Be<sub>2</sub>LiN<sub>5</sub>P<sub>2</sub> (Cmc2<sub>1</sub>) by an optimally tuned hybrid (PBE-based) -> computed excess of the least direct gap over the band gap, by the optimally tuned hybrid 0.11 eV, tuned share of exact exchange at short range 27.9 %, spread of the Wannier function that it's tuned on 1.20 Å²
S<sub>3</sub>SnSr (Pnma) by HSE06 -> computed band gap 1.6 eV
F<sub>6</sub>K<sub>2</sub>NaNi (Fm-3m) by r²SCAN -> mass that the first step gives off as F2 6.9 %
GeMnNi<sub>4</sub> (F-43m) by r2SCAN+rVV10 -> largest atomic moment 3.94 μB, magnetisation 0.94 T, size of the spin polarisation at Fermi level 52 %, lead of parallel spins over the best other order 124.6 meV per magnetic atom
S<sub>4</sub>V<sub>5</sub> (I4/m) by GGA-PBE -> net magnetic moment 0.0 μB/atom
AlClSe (Pnnm), gap: G0W0, wavelength: 589, thickness: 500 by r2SCAN+rVV10 with independent particles and G0W0's gap -> spread of the onset of absorption between polarisations 0.07 eV, absorption coefficient at 589 nm 0.00 per μm, electronic permittivity by independent particles 3.70, Abbe number 35.0
rhodium orthovanadate (RhVO<sub>4</sub>) (Cm) by r²SCAN -> volume 10 Å³/atom
Ni<sub>2</sub>O<sub>4</sub>Zn spinel by r²SCAN -> net magnetic moment 0.3 μB/atom
LiMn3Pd2Sb3 (I-4m2) by GGA-PBE -> net magnetic moment 1.4 μB/atom
Mn2PdF6 (P42/mnm) by r2SCAN+U -> volume 13 Å³/atom
Na2C2O5 (Amm2) by HSE06 -> formation energy -1.6 eV/atom
K<sub>2</sub>NaSb (F-43m) by r2SCAN+rVV10 -> volume 32 Å³/atom
O<sub>5</sub>Ra<sub>2</sub>Tl<sub>2</sub> (Ima2) by r²SCAN -> net magnetic moment 0.0 μB/atom
Sr5Br8 (P4/n) by r²SCAN -> net magnetic moment 0.0 μB/atom
AgC<sub>2</sub>Rb (P-6m2) by r²SCAN -> density 2.74 g/cm³, energy above competing phases 412 meV/atom, cohesive energy 4.33 eV/atom
Br<sub>6</sub>LaNa<sub>3</sub> (R-3) by r2SCAN+rVV10 -> net magnetic moment 0.0 μB/atom